First-principles data

1. Ba2BiFeS5 (space group Pnma, no. 62): r²SCAN+rVV10 G-modulus 21 GPa, Young's modulus 52 GPa
2. CsCl-type TmCd: r²SCAN G-modulus 33 GPa, Young's modulus 84 GPa
3. Zr2Zn2In (space group P4/mbm, no. 127): r²SCAN G-modulus 51 GPa, Young's modulus 133 GPa
4. Ir4Al13 (space group C2/m, no. 12): r²SCAN G-modulus 71 GPa, Young's modulus 183 GPa